We ran r²SCAN+rVV10 on the reaction Zr* + 4 F* + 2 HBr(g) → Zr vacancy + ZrF2Br2(g) + 2 HF(g) at a top Zr atom (originally bonded to already come out onto the surface, 6.4 Å from its site, and has 6 F) on fluorinated (-111)-oriented slab of monoclinic ZrO2 with 18.0 × 10¹⁴ fluorine atoms per cm² (with surface reconstruction, 1.33 nm² surface cell) (remark: this method missed its lab check on which materials etch; the surface has many rebuilt forms, and lower ones may exist; the surface is metastable, as it has a lower form) and found that its overall reaction energy per atom removed is 2.89 eV.
When the reaction Zn* + 2 F* + Al(CH3)3(g) → Zn vacancy + ZnF(CH3)(g) + AlF(CH3)2(g) at a top Zn atom (originally bonded to 4 F and 1 O) on (10-10) surface of fluorinated wurtzite-type ZnO, 11.9 F atoms/nm² (A = 1.34 nm² per surface cell) is calculated with ωB97M-V//r²SCAN+rVV10 (remark: r2SCAN+rVV10 missed its lab check on which materials etch; the surface is metastable, as it has a lower form), the overall reaction energy per atom removed is 1.15 eV.
We ran HSE06-D3(BJ)//r²SCAN+rVV10 on the reaction Zr* + 4 F* + Htfac(g) → Zr vacancy + ZrF3(tfac)(g) + HF(g) (tfac = trifluoroacetylacetonate) at a top Zr atom (originally bonded to 6 F) on (100) surface of β-ZrF4 (A = 1.54 nm² per surface cell) (remark: r2SCAN+rVV10 missed its lab check on which materials etch) and found that its overall reaction energy per atom removed is 2.97 eV.
When the reaction Ga* + 3 F* + 3 Hacac(g) → Ga(acac)3(g) + 3 HF(g) at the added Ga atom (originally bonded to 6 F) on GaF3(01-12) with one added GaF3 unit (A = 2.01 nm² per surface cell) is calculated with rev-vdW-DF2//r²SCAN+rVV10 (remark: r2SCAN+rVV10 missed its lab check on which materials etch), the overall reaction energy per atom removed is 1.26 eV.
We ran ωB97M-V//r²SCAN+rVV10 on the reaction Al* + 3 F* + C2H6(g) → Al vacancy + AlF2(C2H5)(g) + HF(g) at a top Al atom (originally bonded to 5 F) on fivefold-coordinated site on the α-AlF3 (01-12) surface (A = 1.92 nm² per surface cell) (remark: r2SCAN+rVV10 missed its lab check on which materials etch) and found that its overall reaction energy per atom removed is 7.26 eV.
When the reaction Ga* + 3 F* + 2 H(Me2amd)(g) → Ga vacancy + GaF(Me2amd)2(g) + 2 HF(g) (Me2amd = N,N'-dimethylacetamidinate) at a top Ga atom (originally bonded to 3 F and 2 O) on fluorinated β-Ga2O3(010), with 11.6 F per nm² (1.37 nm² cell) is calculated with RPBE//r²SCAN+rVV10 (remark: r2SCAN+rVV10 missed its lab check on which materials etch; the surface is metastable, as it has a lower form), the overall reaction energy per atom removed is 2.18 eV.
When the reaction Al* + 3 F* + CO(g) → Al vacancy + AlF3(CO)(g) at a top Al atom (originally bonded to 3 F and 3 O) on (0001) surface of fluorinated α-Al2O3, 10.2 F atoms/nm² (with surface reconstruction, 1.37 nm² surface cell) is calculated with r²SCAN+rVV10 (remark: not checked against measurements; the starting site has a lower form; the surface has many rebuilt forms, and lower ones may exist), the overall reaction energy per atom removed is 3.98 eV.
When the etch reaction ZrF4(s) + 2 Hhfac(g) → ZrF2(hfac)2(g) + 2 HF(g) of ZrF4 (bulk) (C2/c) is calculated with ωB97M-V//r²SCAN+rVV10 (remark: only r2SCAN+rVV10 has a lab check's verdict), the overall reaction energy per atom removed is 2.11 eV.